First-principles data

TlPbIBr2 (space group Cmc21), on the lattice of CsPbIBr2 by DFT-HSE06 -> computed Eg^dir 3.502 eV
Sr4Li4AsPBi2 (space group P-6m2) by DFT-PBEsol -> computed Eg^dir 0.996 eV
BaGe3O4 (space group P-62c), on the lattice of BaSn3O4 by TASK -> computed Eg^dir 3.705 eV
Cs2Rb2TeSe (space group Imma) by BEEF-vdW -> computed Eg^dir 1.892 eV
C6Br4O6Ru2 (space group C2/m), at 4 GPa by r2SCAN+D3(BJ) -> computed Eg^dir 2.549 eV
CuSbS2 (space group Pnma), at 3 GPa by DFT-HSE06 -> computed Eg^dir 1.891 eV, 50th-percentile optical transition energy 4.557 eV [expt.: CuSbS2 (Pnma) at ambient pressure: smallest direct gap 1.6 eV (300 K, optical absorption)]
XeF2 (space group I4/mmm), at 4 GPa by DFT-r2SCAN -> computed Eg^dir 3.038 eV
CSe (space group Pnma) by HSE06+D3 -> computed Eg^dir 4.263 eV
Mg2SOCl2 (space group C2) by HSE06+D3 -> computed Eg^dir 4.143 eV, harmonic mean of the directional hole effective masses 1.270 m_0
Mg2CdAs2O8 (space group P-1) by MN12-SX -> computed Eg^dir 4.619 eV
In3Ga2As2Sb3 (space group C2) by evGW0@r2SCAN -> computed Eg^dir 0.546 eV
Nb2O5 (space group P-1) by rev-vdW-DF2 -> computed Eg^dir 2.972 eV [expt.: Nb2O5 (orthorhombic, Pbam): band gap 3.5 eV]